Q: What does DFT-r2SCAN give for Ca₄Ag₂Ga in R3̄m?
A: The free-carrier plasma energy without interband screening is 2.91 eV, the lowest of the three principal unscreened plasma energies is 2.82 eV, the lowest plasmon frequency is 10.40 eV, the LSPR quality factor −ε′/ε″ (λ = 633 nm) is 1.6, the absorptance averaged over the solar spectrum in the opaque limit is 33 % and the visible light transmission (VLT) through a 10 nm film is 53 %.

Task: estimate the DFT-r2SCAN result for Y4PdSe2S in P2/m.
Answer: free-carrier plasma energy without interband screening 2.93 eV, lowest of the three principal unscreened plasma energies 2.58 eV, lowest plasmon frequency 12.67 eV, absorptance averaged over the solar spectrum in the opaque limit 54 %, visible light transmission (VLT) through a 10 nm film 53 % and spectral width of the indefinite-permittivity range 0.00 eV

Q: What does DFT-r2SCAN give for Sc₄Ir₂Au in R3̄m?
A: The free-carrier plasma energy without interband screening is 3.79 eV, the lowest of the three principal unscreened plasma energies is 3.68 eV, the lowest plasmon frequency is 12.31 eV, the absorptance averaged over the solar spectrum in the opaque limit is 48 %, the visible light transmission (VLT) through a 10 nm film is 27 % and the spectral width of the indefinite-permittivity range is 0.00 eV.

Task: estimate the DFT-r2SCAN result for Sr₃Ag₄Si₂ in C2/m.
Answer: free-carrier plasma energy without interband screening 2.92 eV, lowest of the three principal unscreened plasma energies 0.70 eV, lowest plasmon frequency 8.90 eV, LSPR quality factor −ε′/ε″ (λ = 633 nm) 0.48, absorptance averaged over the solar spectrum in the opaque limit 41 % and visible light transmission (VLT) through a 10 nm film 35 %

Task: estimate the DFT-r2SCAN result for Sc₂Ni₂Zn in P4/mbm.
Answer: free-carrier plasma energy without interband screening 3.99 eV, lowest of the three principal unscreened plasma energies 3.75 eV, lowest plasmon frequency 13.38 eV, LSPR quality factor −ε′/ε″ (λ = 633 nm) 0.50, absorptance averaged over the solar spectrum in the opaque limit 35 % and visible light transmission (VLT) through a 10 nm film 27 %

Q: What does DFT-r2SCAN give for Ta2MnCoIr2Zn2 in P-4m2?
A: The free-carrier plasma energy without interband screening is 2.82 eV, the lowest plasmon frequency is 16.15 eV, the absorptance averaged over the solar spectrum in the opaque limit is 49 %, the visible light transmission (VLT) through a 10 nm film is 22 %, the spectral width of the indefinite-permittivity range is 0.00 eV and the average interband contribution to Im(ε) in the 800–2500 nm range is 27.

Task: estimate the DFT-r2SCAN result for SrMg3Zn2 in C2/m.
Answer: free-carrier plasma energy without interband screening 4.84 eV, lowest of the three principal unscreened plasma energies 3.96 eV, lowest plasmon frequency 10.62 eV, LSPR quality factor −ε′/ε″ (λ = 633 nm) 0.96, absorptance averaged over the solar spectrum in the opaque limit 25 % and visible light transmission (VLT) through a 10 nm film 29 %

Task: estimate the DFT-r2SCAN result for BaPd₄B in P6/mmm.
Answer: free-carrier plasma energy without interband screening 3.26 eV, lowest of the three principal unscreened plasma energies 3.14 eV, lowest plasmon frequency 20.30 eV, absorptance averaged over the solar spectrum in the opaque limit 47 %, visible light transmission (VLT) through a 10 nm film 28 % and spectral width of the indefinite-permittivity range 0.00 eV

Q: What does DFT-r2SCAN give for Mg₅Sn₂Ge₂ in Cmce?
A: The free-carrier plasma energy without interband screening is 4.22 eV, the lowest of the three principal unscreened plasma energies is 0.95 eV, the lowest plasmon frequency is 13.73 eV, the LSPR quality factor −ε′/ε″ (λ = 633 nm) is 0.07, the absorptance averaged over the solar spectrum in the opaque limit is 36 % and the visible light transmission (VLT) through a 10 nm film is 13 %.

Task: estimate the DFT-r2SCAN result for LaGaAl₃ in I4mm.
Answer: free-carrier plasma energy without interband screening 5.09 eV, lowest of the three principal unscreened plasma energies 4.75 eV, lowest plasmon frequency 13.58 eV, LSPR quality factor −ε′/ε″ (λ = 633 nm) 0.17, absorptance averaged over the solar spectrum in the opaque limit 36 % and visible light transmission (VLT) through a 10 nm film 19 %

Q: What does DFT-r2SCAN give for Ca₂Mg₃Ir₂Ga in Cm?
A: The free-carrier plasma energy without interband screening is 3.54 eV, the lowest of the three principal unscreened plasma energies is 2.78 eV, the lowest plasmon frequency is 12.24 eV, the LSPR quality factor −ε′/ε″ (λ = 633 nm) is 0.33, the absorptance averaged over the solar spectrum in the opaque limit is 39 % and the visible light transmission (VLT) through a 10 nm film is 30 %.

Task: estimate the r2SCAN+rVV10 result for AgSn4Te5 in I4/mmm.
Answer: free-carrier plasma energy without interband screening 3.44 eV, lowest of the three principal unscreened plasma energies 3.31 eV, lowest plasmon frequency 14.88 eV, LSPR quality factor −ε′/ε″ (λ = 633 nm) 0.09, absorptance averaged over the solar spectrum in the opaque limit 37 % and visible light transmission (VLT) through a 10 nm film 12 %